Formula  Space group  System  Method  Remark  Result
AgAl3  P4/mmm, #123  neutral C at an interstitial site (C_i), -1% biaxial strain in the (001) plane, 32-atom supercell  PBE  -  density of electronic states g(E) within roughly 0.4 eV on either side of the Fermi level 0.307 states/eV per atom
Cd2AsCl (11-20) surface  P3m1, #156  9.0 Å thick film  RPBE  doubtful: it includes the strain energy of another functional's geometry  surface formation energy 0.12 J/m²
Heusler MnNi2Sb  Fm-3m  (110) surface, 4.2 Å film  RPBE  -  density of electronic states g(E) within roughly 0.2 eV on either side of the Fermi level 0.754 states/eV per atom; spin polarization P close to the Fermi level -34.01 %; highest spin moment of any atom 4.194 μ_B
BiSb3Se2Te4  Cm, #8  freestanding sheet, 1-layer slab  PBE+D3(BJ)  -  E_vac − E_CBM 4.28 eV